Calculations on the Cl-substituted (112)[1-10] STGB (Si site) of C11b MoSi2 (1.22 solute atoms per nm²) with PBEsol (remark: not checked against measurements) yield a segregation energy at the most favorable site relative to the corresponding bulk MoSi2 site, negative if segregating of -1.06 eV.